| Crystal | Space group | Theory | Result | measured |
|---|---|---|---|---|
| SiS₂ (silicon(IV) sulfide) | P6₃22, hexagonal | DFT-HSE06 | density 1.820 g/cm³; mean distance to the nearest neighbour 2.118 Å; lattice constant a 5.936 Å; lattice constant c 11.03 Å; mean distance from the S site to its 2 nearest neighbours 2.126 Å | SiS2 (orthorhombic, Ibam): density 2.02 g/cm³ |
| C4 Ta1 Zr3 | Pm3̄m, cubic | DFT-r2SCAN | density 8.344 g/cm³; mean distance to the nearest neighbour 2.321 Å; lattice constant a 4.642 Å; mean distance from the Zr site to its 6 nearest neighbours 2.321 Å | - |